Computed values

## Nb2Pd3Se8 (Pbam), at 6 GPa
PBEsol results
remark: doubtful: the gap is so narrow that the bands may be inverted
mean electron effective mass: 0.44 m_e

## Y3GeN3O2 (Fmm2), +0.75% biaxial strain in the (001) plane
r2SCAN results
mean electron effective mass: 0.72 m_e